r2SCAN+rVV10 gives AlTiN2 (P4/nmm) a B0 of 286 GPa.